First-principles data

Formula  Symmetry  System  Theory  ¹⁴N principal hyperfine coupling constant (smallest in magnitude) [MHz]  Principal component of A(¹⁴N) with the second-largest magnitude [MHz]  Principal ¹⁴N hyperfine coupling constant of largest magnitude [MHz]  Core-polarization contribution to the ¹⁴N isotropic hyperfine coupling constant [MHz]
wurtzite aluminium nitride  -  Zn-Mg pair (ZnAl–MgAl), charge -1, spin 1/2, about Cs symmetry, nucleus: N with 4 Al at 1.88 to 1.90 Å, 2.95 Å from the atom with the most spin, mean of 2 alike  HSE06  0.20  0.23  4.84  -1.40
wurtzite GaN  P63mc  Li on Ga's site next to O on N's site, charge 0, spin 1/2, about Cs symmetry, nucleus: N with 3 Ga at 1.94 Å, with the most spin  HSE06  -7.55  -7.55  101  -36.7